Computed values

r2SCAN+rVV10 predicts that an α-In<sub>2</sub>Se<sub>3</sub>-type single layer of AlGaSe<sub>2</sub>Te whose five atomic planes run Se, Al, Te, Ga, Se from the bottom up (polar form = fourfold metal below, reversed form = fourfold metal above, evaluated at the polar form's lattice) (remark: not checked against measurements; the gap closes away from the polar form, so it's sensitive to the k-mesh; the polar form is unstable) has an energy relative to the polar form of -355.60 meV per 5-atom cell. r2SCAN+rVV10 predicts that an α-In2Se3-type monolayer of In2S2Se (S-In-S-In-Se from the bottom) (the polar form is the one with its fourfold metal below, in a form with sixfold metals and the middle anion off-centre, on the polar form's lattice) (remark: not checked against measurements) has an energy relative to the polar form of 13.44 meV per 5-atom cell. LDA gives monolayer α-In<sub>2</sub>Se<sub>3</sub>-type AlInTe<sub>3</sub> whose planes run Te, Al, Te, In, Te from the bottom (the polar form is the one with its fourfold metal below, in a form with sixfold metals and the middle anion off-centre, on the polar form's lattice) (remark: not checked against measurements; the gap closes away from the polar form, so it's sensitive to the k-mesh) an energy relative to the polar form of -0.80 meV per 5-atom cell. HSE06 on r2SCAN+rVV10 geometries gives monolayer Ga<sub>2</sub>S<sub>2</sub>Se in the α-In<sub>2</sub>Se<sub>3</sub> structure with atomic sequence S–Ga–S–Ga–Se from bottom to top (polar form = fourfold metal below, reversed form = fourfold metal above, evaluated at the polar form's lattice) (remark: not checked against measurements) an energy relative to the polar form of 31.00 meV per 5-atom cell and a step in the planar-averaged electrostatic potential, upper vacuum minus lower of 1.769 V. LDA predicts that an α-In2Se3-type monolayer of Al2Se2Te (Se-Al-Se-Al-Te from the bottom) (the polar form is the one with its fourfold metal below, in a form that is polar, but stacked as AbBaC, on its own relaxed lattice) (remark: not checked against measurements; the gap closes away from the polar form, so it's sensitive to the k-mesh) has an energy relative to the polar form of 10.59 meV per 5-atom cell. r2SCAN+rVV10 gives monolayer In<sub>2</sub>Se<sub>2</sub>Te in the α-In<sub>2</sub>Se<sub>3</sub> structure with atomic sequence Se–In–Se–In–Te from bottom to top (E(AbCaB) − E(polar, fourfold metal below), AbCaB with sixfold metals and centred middle anion on its own relaxed lattice) (remark: not checked against measurements; rough, as the gap is nearly or fully closed) an energy relative to the polar form of 128.54 meV per 5-atom cell. r2SCAN+rVV10 predicts that monolayer Al<sub>2</sub>Te<sub>3</sub> in the α-In<sub>2</sub>Se<sub>3</sub> structure (in a form that is polar, but stacked as AbBaC, on the polar form's lattice) (remark: not checked against measurements) has an energy relative to the polar form of 2.84 meV per 5-atom cell. r²SCAN gives monolayer Ga<sub>2</sub>S<sub>3</sub> in the α-In<sub>2</sub>Se<sub>3</sub> structure (at -2% biaxial strain, in a form with both metals fourfold, on the polar form's lattice) (remark: not checked against measurements) an energy relative to the polar form of 112.93 meV per 5-atom cell. r2SCAN+rVV10 gives an α-In2Se3-type monolayer of AlInS3 (S-Al-S-In-S from the bottom) (the polar form is the one with its fourfold metal below, in a form with sixfold metals and the middle anion off-centre, on its own relaxed lattice) (remark: not checked against measurements) an energy relative to the polar form of 175.42 meV per 5-atom cell.